Simulation summary

compound  symmetry  theory  result
InAsS4  I-4  r²SCAN+rVV10  G 12 GPa; Young modulus 31 GPa
SrSn3O4  P-62c, hexagonal  HSE  formation enthalpy -1.66 eV atom⁻¹
Y3BiS6  P21/m, monoclinic  HSE  theoretical Eg (direct) 2.71 eV
Na3SnF7  Imma, orthorhombic  r²SCAN+rVV10  magnetic moment 0.00 μB per atom